Simulation summary

| Crystal | Symmetry | Case | Theory | Remark | Result |
|---|---|---|---|---|---|
| Bi₂SrBaS₅ | Cm | applied [100]–[010] shear of +2.4% | SevenNet-l3i5 (machine-learned potential) | - | energy difference ΔE with respect to the unstrained lattice 1.119 meV per atom; tangential stress 0.498 GPa |
| SrBaFr₂F₆ | Fm3̄m | -2% (111) biaxial strain | PBEsol | doubtful: the cell may not be fully relaxed | energy difference ΔE with respect to the unstrained lattice 2.691 meV per atom; average in-plane stress (tensile positive) -0.912 GPa |
| LiLaSTe | R3̄m | +1.5% (101̄0) biaxial strain | BEEF-vdW | - | energy difference ΔE with respect to the unstrained lattice 2.309 meV per atom; average in-plane stress (tensile positive) 0.882 GPa |
| Mg₄CdS₄Se | I4̄m2 | -3% (110) biaxial strain | optB86b-vdW | - | energy difference ΔE with respect to the unstrained lattice 7.199 meV per atom; average in-plane stress (tensile positive) -1.623 GPa |
| B₄PAsSb₂ | Amm2 | -0.75% (010) biaxial strain | PBEsol | - | energy difference ΔE with respect to the unstrained lattice 1.733 meV per atom; average in-plane stress (tensile positive) -2.420 GPa |
| niobia (Nb₂O₅) | C2/m | uniaxial [100] strain of +1.6%, laterally clamped | SOGGA11 | doubtful: it relaxed to a cell whose proportions differ from the given one's by over 8% | energy difference ΔE with respect to the unstrained lattice 1.560 meV per atom; uniaxial stress σ (positive in tension) 2.413 GPa |
| InAl3P3As | Pmm2 | +1.5% biaxial strain in the (001) plane | GFN1-xTB (tight binding) | - | energy difference ΔE with respect to the unstrained lattice 2.435 meV per atom; average in-plane stress (tensile positive) 1.134 GPa |
| zinc(II) sulfide (ZnS) | P6₃mc | +2% (0001) biaxial strain | PBEsol | - | energy difference ΔE with respect to the unstrained lattice 7.409 meV per atom; average in-plane stress (tensile positive) 3.015 GPa |
| rutile tin(IV) oxide | - | +1.5% (100) biaxial strain | OFR2 | - | energy difference ΔE with respect to the unstrained lattice 4.324 meV per atom; average in-plane stress (tensile positive) 3.795 GPa |
| FeVSb | F4̄3m | uniaxial [001] strain of +1.5%, laterally clamped | r2SCAN | - | energy difference ΔE with respect to the unstrained lattice 3.303 meV per atom; uniaxial stress σ (positive in tension) 4.439 GPa |
| dibismuth tetroxide (BiO₂) | C2/c | uniaxial [001] strain of +1% | PET-MAD-S 1.6 (machine-learned potential) | - | energy difference ΔE with respect to the unstrained lattice 0.481 meV per atom; uniaxial stress σ (positive in tension) 1.046 GPa |
| Al₃AgAs₂Te₂ | P4̄m2 | -0.8% (100) biaxial strain | PET-OMAD-S (machine-learned potential) | - | energy difference ΔE with respect to the unstrained lattice 1.082 meV per atom; average in-plane stress (tensile positive) -0.826 GPa |
| ditantalum silicide (Ta₂Si) | I4/mcm | -1.2% (110) biaxial strain | PET-OMAD-S (machine-learned potential) | - | energy difference ΔE with respect to the unstrained lattice 5.246 meV per atom; average in-plane stress (tensile positive) -4.525 GPa |
| SnSi7 | R3 | +4.5% biaxial strain in the (0001) plane, other dimensions held | r2SCAN | - | energy difference ΔE with respect to the unstrained lattice 43.81 meV per atom; average in-plane stress (tensile positive) 7.130 GPa |
| CuLiNaPS₄ | I4̄ | -0.8% (001) biaxial strain | PBEsol | - | energy difference ΔE with respect to the unstrained lattice 0.309 meV per atom; average in-plane stress (tensile positive) -0.326 GPa |
| cubic cesium calcium tribromide | - | uniaxial [001] strain of +1% | PBEsol | - | energy difference ΔE with respect to the unstrained lattice 0.454 meV per atom; uniaxial stress σ (positive in tension) 0.451 GPa |
| hexagonal perovskite barium nickel trioxide | - | uniaxial [0001] strain of -3% | r2SCAN | - | energy difference ΔE with respect to the unstrained lattice 10.28 meV per atom; uniaxial stress σ (positive in tension) -8.420 GPa |
| chalcopyrite ZnSnN2 | I-42d | +1% uniaxial strain along [001] | PET-MAD-S 1.6 (machine-learned potential) | - | energy difference ΔE with respect to the unstrained lattice 0.454 meV per atom; uniaxial stress σ (positive in tension) 1.107 GPa |
| Ba6SrCa2Zn3 | Cmm2 | +3% biaxial strain in the (001) plane | r2SCAN+rVV10 | doubtful | energy difference ΔE with respect to the unstrained lattice 7.363 meV per atom |
| AlZn3 | R-3m | -1.5% biaxial strain in the (0001) plane | PET-OMat-S (machine-learned potential) | - | energy difference ΔE with respect to the unstrained lattice 0.620 meV per atom; average in-plane stress (tensile positive) -0.001 GPa |
| Pb₂Tl₂S₃ | C2/m | -1% (001) biaxial strain | vdW-DF-cx | - | energy difference ΔE with respect to the unstrained lattice 1.191 meV per atom; average in-plane stress (tensile positive) -0.686 GPa |
| ZnBiI | Cmcm | +1.6% uniaxial strain along [001], other dimensions held | LDA | - | energy difference ΔE with respect to the unstrained lattice 1.449 meV per atom; uniaxial stress σ (positive in tension) 0.856 GPa |
| TaIrGe | F-43m | +1% biaxial strain in the (110) plane | SCAN+rVV10 | - | energy difference ΔE with respect to the unstrained lattice 4.079 meV per atom; average in-plane stress (tensile positive) 3.754 GPa |
| PdSe2 | Pbca | -1% uniaxial strain along [100] | optB86b-vdW | - | energy difference ΔE with respect to the unstrained lattice 0.252 meV per atom; uniaxial stress σ (positive in tension) -0.408 GPa |